loss of one H atom from adsorbed BH2F to the Rh(111) surface, leaving BHF* and H* / rev-vdW-DF2 (remark: not checked against measurements) / ΔE of reaction with adsorbates at infinite separation -1.21 eV
otherwise H-covered 4H-SiC(0001) with bilayer steps, reaction C2H2(g) → C2H2* (addition to dangling bonds; one C atom bonds to each site) at an atom of a step's edge and the lower terrace's nearest (bare C and bare Si), 2.62 nm² cell / HSE06-D3(BJ)//r2SCAN+rVV10 (remark: not checked against measurements) / E_rxn (product vs. separated reactants) -5.22 eV
bond-breaking step that turns adsorbed CH3CNHCH2 into adsorbed CH3CNCH2 plus hydrogen adatom on Ni/Si-terminated NiSi(111) / optB88-vdW//rev-vdW-DF2 (remark: not checked against measurements) / ΔE of reaction with adsorbates at infinite separation -0.41 eV
the reaction HCHO* → CH2* + O* on Si-terminated Mo3Si(110) / RPBE//rev-vdW-DF2 (remark: not checked against measurements) / ΔE of reaction with adsorbates at infinite separation -0.68 eV
reaction Ir(CH2CHCHCH2)(Cp)* + O* → Ir(CH2CHCCH2)(Cp)* + OH* on Ir(111) / optB88-vdW//rev-vdW-DF2 (remark: this method puts whole depositions too far uphill) / ΔE of reaction with adsorbates at infinite separation -2.77 eV
reaction SiN(CH3)2* → N(CH3)2* + Si* on Si-terminated C54-TiSi2(111) / optB88-vdW//rev-vdW-DF2 (remark: not checked against measurements; the surface itself rearranges) / ΔE of reaction with adsorbates at infinite separation -0.18 eV
clean (100) surface of TiN, reaction Mo(PhEt)2 → Mo(PhEt)* + PhEt* (Mo(PhEt)2 = bis(ethylbenzene)molybdenum) at a full inhibitor layer of ethanol (bound by EtOH → C2H5O* + ½ H2; 6.7 per nm²), less one molecule per cell,, supercell area of 1.78 nm² / optB88-vdW//r2SCAN+rVV10 (remark: not checked against measurements) / adsorbed-product state energy with respect to the isolated reactants -0.66 eV
bare monoclinic HfO2(001), etch step *HfCl2 + HCl(g) → *HfCl2-Cl + H (on 1 O) (HCl splitting its H-Cl bond; once the site has reacted with 2 HCl), 1.06 nm² cell / ωB97M-V//r2SCAN+rVV10 (remark: not checked against measurements; the surface is metastable, as it has a lower form) / product energy with respect to the separated reactants -1.14 eV